Simulation summary

When RbSnTe2 in No. 121 is calculated with r2SCAN+rVV10, the density is 5.11 g/cm³ and the cohesive energy is 2.98 eV/atom.